We ran PBEsol ΔSCF on r2SCAN+rVV10 geometries on a C atom (in C12H14O3Y; bonded to 3 C and Y; C-C 1.41 to 1.50 Å, C-Y 2.69 Å) of the adsorbed product of the step O-Y(MeCp)2* + O3 → O-Y(MeCp)(MeCpO3)* (earlier: Y(MeCp)3 binds at O-H and loses MeCp as MeCpH) on hydroxylated α-cristobalite SiO$_{2}$(101) (single silanols, 4.9 OH/nm²) (coverage 0.61 per nm²) (remark: its lab check passed, but had no case like this; the product may have lower forms) and found that its core-level C 1s binding energy (from the vacuum level of the adsorbate-free surface, calibrated to one measured line) is 289.64 eV.
When a C atom (bonded to 3 H and N; one of 4 alike) of intact adsorbed SiMe2(NMe2)2 on amorphous HfO$_{2}$ surface at a coverage of 6.7 F atoms per nm² (coverage 0.84 per nm²) is calculated with PBEsol ΔSCF on r2SCAN+rVV10 geometries (remark: its lab check passed, but had no case like this; one small patch, and a learned potential made the glass; the surface is metastable, as it has a lower form), the core-level C 1s binding energy (from the vacuum level of the adsorbate-free surface, calibrated to one measured line) is 291.65 eV.